Calculated properties

Q: What does HSE06 ΔSCF on r2SCAN+rVV10 geometries give for a surface Ge atom (bonded to 3 Ge, and to Cl of the adsorbate; 0.5 Å below the adsorbate-free surface's top heavy atom) beside reacted BCl3 (split into BCl2 (on Ge) and Cl (on Ge)) on pristine p(2×2)-reconstructed Ge(100) with buckled dimers (coverage 0.78 per nm²) (remark: its lab check passed, but had no case like this; a 3p hole stands in for the 3d one; other products may be lower)?
A: The core-level Ge 3d5/2 binding energy (from the vacuum level of the adsorbate-free surface, calibrated to one measured line) is 34.30 eV and the core-level Ge 3d5/2 binding-energy shift (relative to the substrate's own line) is 0.48 eV.